Simulation summary

When CuCl2 (P21/c, monoclinic) is calculated with r²SCAN+D4, the ΔHf is -0.71 eV per atom. Experiment gives CuCl2 (C2/m) a formation enthalpy of -220 kJ/mol, or -0.76 eV/atom (298 K). We ran DFT (r2SCAN) on Ag3O4 (Fm-3m, cubic) and found that its ΔHf is 0.05 eV per atom. We ran DFT (r2SCAN) on YTi3(BO3)4 (R32) and found that its total magnetic moment per atom is 0.00 μ_B/atom. When Mg3PN (P63/mmc, hexagonal) is calculated with r²SCAN+rVV10, the ΔHf is -0.83 eV per atom.